We ran DD-PBE0 on chlorine incorporated in place of oxygen in an amorphous oxide of In, Ga and Zn in the atomic ratio 5:1:3 (originally fourfold-coordinated O site, 1.99 Å to Zn, 2.08 Å to In, 2.12 Å to Zn, 2.19 Å to In, Fermi level at the bottom of the conduction band, ½Cl2 and ½O2 as references) (remark: a learned potential made the glass; not checked against measurements; one site in one model; may include the glass's own relaxation; includes a lasting rearrangement of the glass) and found that its formation energy (charge -1) is 3.29 eV.
When cyclo-CCCH2CH2CCCH2CH adsorbed on Rh(211) is calculated with optB88-vdW//rev-vdW-DF2 (remark: the same calculation in rev-vdW-DF2 missed its lab check), the formation energy (against CH4(g) and H2(g)) is 7.26 eV.
When chain-C6 adsorbed on Ru(10-15) (chain-C6: a chain of bare carbon atoms) is calculated with r²SCAN+rVV10//rev-vdW-DF2 (remark: the same calculation in rev-vdW-DF2 missed its lab check), the formation energy (against CH4(g) and H2(g)) is 8.43 eV.
When CH3C(CH)CH3 on Mo(110) is calculated with RPBE//rev-vdW-DF2 (remark: the same calculation in rev-vdW-DF2 missed its lab check), the formation energy (against CH4(g) and H2(g)) is 3.51 eV.
We ran HSE06 on fluorine incorporated in place of oxygen in an amorphous oxide of In, Ga and Zn in the atomic ratio 1:1:4 (averaged over sites, Fermi level at EC, chemical potentials from ½F2 and ½O2) (remark: a learned potential made the glass; not checked against measurements) and found that its formation energy (charge +1) is -0.78 eV.
When substitutional N on the O site in amorphous In-Zn-O (In:Zn = 1:3) (O position with first-shell Zn at 1.92, 2.15 Å and In at 2.17, 2.43 Å in the undefected host, EF at the CB minimum, (1/2)N2 and (1/2)O2 as energy references) is calculated with HISS (remark: a learned potential made the glass; not checked against measurements, and a related check on crystals missed; one site in one model; includes a lasting rearrangement of the glass), the formation energy (charge -1) is 3.88 eV.
When PH/IrSi(011), Si-terminated, axes b < a < c is calculated with rev-vdW-DF2 (remark: this method missed its lab check), the formation energy (against PH3(g) and H2(g)) is -1.25 eV.
We ran r2SCAN on O_i point defect near the SiO2-on-Si3N4 interface (0.5 Å into the amorphous Si3N4 from interface 1, bonded to 2 Si at charge +1, bonded to 2 Si at charge -2, Fermi level at the VBM of amorphous Si3N4, against O2 molecules) (remark: one site in one model; not checked against measurements) and found that its formation energy (charge +1) is -0.66 eV and its formation energy (charge 0) is -0.92 eV.
When RhCl(PF3)/RhSi(011) (MnP-type, Si-terminated, axes b < a < c) is calculated with r²SCAN+rVV10//rev-vdW-DF2 (remark: the same calculation in rev-vdW-DF2 missed its lab check), the formation energy (against Rh(s), HCl(g), HF(g), PH3(g) and H2(g)) is -4.19 eV.
When CHCHCH on Si-terminated tetragonal MoSi2(112) is calculated with optB88-vdW//rev-vdW-DF2 (remark: the same calculation in rev-vdW-DF2 missed its lab check), the formation energy (against CH4(g) and H2(g)) is 3.15 eV.
When Hf(NH)F4/HfN(100) with mixed Hf/N termination is calculated with optB88-vdW//rev-vdW-DF2 (remark: the same calculation in rev-vdW-DF2 missed its lab check; the program warned about an electronic state), the formation energy (against Hf(s), HF(g), NH3(g) and H2(g)) is -12.45 eV.
When OH/CoAl(110) with mixed Al/Co termination is calculated with RPBE//rev-vdW-DF2 (remark: the same calculation in rev-vdW-DF2 missed its lab check), the formation energy (against H2O(g) and H2(g)) is -0.30 eV.
When adsorbed cyclo[CH2CH2CH2CHCHCH] on the Si-terminated tetragonal WSi2(112) surface is calculated with rev-vdW-DF2 (remark: this method missed its lab check), the formation energy (against CH4(g) and H2(g)) is 4.32 eV.
We ran HISS on O-vacancy defect near the interface of an amorphous SiO2 film on amorphous InGaZnO4 (site with 1 Ga, 1 In and 2 Zn neighbors in amorphous InGaZnO4, 3.3 Å away from interface 1, electron chemical potential at the a-InGaZnO4 VBM, with respect to O2 molecules) (remark: one site in one model; includes a wider rearrangement of the stack; not checked against measurements) and found that its formation energy (charge +1) is 0.75 eV and its formation energy (charge 0) is 3.91 eV.
We ran RPBE//rev-vdW-DF2 on CH3C(CH2)CH2/NiAl(110) with mixed Al/Ni termination (remark: the same calculation in rev-vdW-DF2 missed its lab check) and found that its formation energy (against CH4(g) and H2(g)) is 4.63 eV.
When SiBr3 adsorbed on Si-terminated NbSi2(10-12) is calculated with r²SCAN+rVV10//rev-vdW-DF2 (remark: the same calculation in rev-vdW-DF2 missed its lab check; some starts fell apart, so it may be short-lived), the formation energy (against HBr(g), SiH4(g) and H2(g)) is -3.46 eV.